Simulation summary

1. Fe6Sn23 in Fm-3m: DFT-r2SCAN volume per atom 23.0 Å³/atom